Computed values

Ba₄Sb₂O(001) (I4/mmm)/In₂S₃(001) (I4₁/amd) by r2SCAN+rVV10 with HSE06 band edges → valence band step from In₂S₃ to Ba₄Sb₂O 1.89 eV, conduction band step from In₂S₃ to Ba₄Sb₂O 0.91 eV